First-principles data

At the ωB97M-V//ωB97X-D3(BJ) level, the gas-phase ion-pair formation e⁻ + SnMe(OMe)2 → Sn(OMe)2⁺ (rearranged) + CH3⁻ + e⁻ (remark: not checked against measurements) shows a thermochemical reaction threshold ΔE(0 K) of 9.08 eV.

According to HSE06 hybrid DFT, an As dangling bond (backed by one Al, one Ga and one In) with added Cl near the interface of Al2O3 on As-terminated In0.5Ga0.5As(001) (interface 2: In0.5Ga0.5As(001)/Al2O3, lower In0.5Ga0.5As face, As termination, 0.8 Å into In0.5Ga0.5As) (remark: one site in one model; shallow levels aren't counted; a lower structure may be missing; the passivant doesn't stay bonded at the defect; includes a wider rearrangement of the stack; the defect moves or rebonds away from this site) has an equilibrium trap charge state with the Fermi level at Ev of In0.5Ga0.5As of -1 e and a q (EF at In0.5Ga0.5As CBM) of -2 e.

At the LAK with a full core hole on r²SCAN geometries level, an O atom (neighbours Ga at 1.85 Å (which has 4 O), In at 2.24 Å (6 O), In at 2.25 Å (5 O)) in amorphous indium-gallium oxide (3:1 In:Ga) (quenched sample no. 3, free of defects, convolved with a 1 eV broadening function, energies calibrated on the observed peak of ZnO) (remark: such values missed their lab check; a learned potential made the glass) shows an O K-edge onset energy (σ = 0.25 Mb) of 531.64 eV, a center of gravity of the O K-edge absorption from 528 to 548 eV of 538.28 eV, a photon energy of the 1st of 2 absorption maxima at the oxygen K edge of 533.2 eV and an O K-edge photoabsorption peak location (no. 2 of 2) of 536.5 eV.

At the r2SCAN meta-GGA level, hydrogen interstitial (H_i) in amorphous In-Zn oxide with In:Zn = 1:1 (charge +1, hydroxyl O bonded to In at 2.19, 2.27 and 2.29 Å, next O at 1.81 Å from H) (remark: a learned potential made the glass; this method's wavenumbers just missed their lab check) shows a harmonic ν(O-H) of 3303 cm^-1, an oxygen–hydrogen bond length of 0.987 Å and a net Bader charge of H of 0.62 e.

According to rev-vdW-DF2, MoOI3 adsorbed on Si-precovered Mo(110) with 14.3 Si atoms per nm² (cell cross-section 1.12 nm^2) has a Bader charge on the adsorbate (net) of -1.91 e, a ΔWF on adsorption of 0.65 eV and a highest harmonic vibrational frequency of the adsorbate of 592 cm^-1.

According to HSE06-D3(BJ)//r²SCAN+rVV10, the etch step (*Ge)2(*GeH)GeH + MeOH(g) → (*Ge)2(*GeH)Ge(OCH3) + H2(g) (MeOH replacing H) on Ge(100)-(2×1):H with one H per dimer atom (supercell cross-section 1.28 nm²) (remark: not checked against measurements) has an energy change on adsorption of the intact reactant (negative if bound) of -0.30 eV, an E(separated products) − E(separated reactants) of -0.06 eV, a reaction energy before product desorption (relative to isolated reactants) of -0.15 eV and a desorption energy of the gas-phase product of 0.09 eV.

At the r2SCAN meta-GGA level, diffusion of the pair of substitutional As and a vacancy on Si sites along the Σ7 (321)[-111] symmetric tilt grain boundary in diamond-cubic Si (charge 0) (remark: not checked against measurements) shows a segregation energy ΔE_seg measured from the same defect in the bulk Si lattice (negative = attractive) of -2.44 eV.

At the BEEF-vdW on rescaled rev-vdW-DF2 geometries level, the Si-terminated CoSi2(111) slab with Sn substituted at one Si site 4.5 Å below the surface (remark: the same calculation in rev-vdW-DF2 missed its lab check on pure metals; the thin clean slab is slightly more stable with its upper planes slid) shows an impurity formation energy E_form for Sn in place of Si, relative to the elemental solids α-Sn and Si of 1.80 eV and a segregation energy E_seg with respect to the same type of site at a depth of 6.1 Å (negative if this site is favoured) of 0.00 eV.

According to PBE0-D3(BJ)//ωB97X-D3(BJ), the gas-phase dissociative electron attachment e⁻ + HfCl2(NMe2) → HfCl(NMe2) + Cl⁻ (remark: not checked against measurements; the spin-orbit correction may lower a closed shell slightly too much) has a thermochemical reaction threshold ΔE(0 K) of 1.83 eV.

According to ωB97M(2)//PBE0-D3(BJ), the gas-phase reaction [Mg(OMe)2]2 → 2 Mg(OMe)2 (remark: not checked against measurements) has an enthalpy change of dissociation at 298 K of 279.0 kJ mol⁻¹.

At the harmonic transition-state theory on r²SCAN+rVV10//rev-vdW-DF2 level, the reaction SiN(CH3)2* → N(CH3)2* + Si* on Si-terminated TiSi(210) (axes b < c < a) (remark: the same calculation in rev-vdW-DF2 missed its lab check on barriers) shows a 200 °C forward rate constant, log10(k/s⁻¹) of 3.8, a 300 °C forward rate constant, log10(k/s⁻¹) of 5.5, a 400 °C forward rate constant, log10(k/s⁻¹) of 6.7 and a log10 of the reverse reaction rate per site in s⁻¹ at unit coverages and 300 °C of 7.7.

According to r²SCAN+rVV10//rev-vdW-DF2, CH3C* → CH2C* + H* on the N-terminated ε-TaN(10-11) surface (remark: not checked against measurements) has a reaction energy with each species adsorbed separately of -0.38 eV.

According to scalar-relativistic PBE0, the H–Xe pair (neutral atoms, isolated) (ΔE = E_pair − ΣE_atom, lowest electronic state identified) (remark: not checked against measurements) has an interaction potential at an internuclear distance of 1.2 Å of 7.258 eV, an interaction potential at an internuclear distance of 1.3 Å of 5.077 eV, an interaction potential at an internuclear distance of 1.4 Å of 3.612 eV, an interaction potential at an internuclear distance of 1.5 Å of 2.609 eV, an interaction potential at an internuclear distance of 1.6 Å of 1.907 eV and an interaction potential at an internuclear distance of 1.8 Å of 1.047 eV.

According to r²SCAN-D4//ωB97X-D3(BJ), the gas-phase dissociative ionization e⁻ + SiH3(OiPr) → SiH3 + OiPr⁺ (rearranged) + 2 e⁻ (remark: not checked against measurements) has a thermochemical reaction threshold ΔE(0 K) of 10.09 eV.

At the r2SCAN meta-GGA level, a Ga atom (bonded to 4 O; 3.55 Å from the defect) at an O vacancy (charge 0; the missing O was bonded to 1 In and 2 Ga; nearest metals Ga at 1.5 Å, Ga at 1.5 Å, In at 2.3 Å, Ga at 2.7 Å and Ga at 3.5 Å) in amorphous In-Ga-Zn-O (In:Ga:Zn = 2:3:1) (remark: not checked against measurements; a learned potential made the glass; with the core hole its sign may differ) shows an initial-state ΔBE(Ga 1s) vs. the Ga mean in the defect-free film of 0.14 eV and a change in the atom's initial-state Ga 1s binding energy on introducing the defect of -0.15 eV.

According to vdW-DF2, BuSH adsorbed on bare RuO2(110) (not dissociated, surface concentration 0.85E14 cm-2) (remark: at best metastable, as a reacted form is lower in r2SCAN+rVV10) has a shortest adsorbate–surface S–Ru distance of 2.54 Å.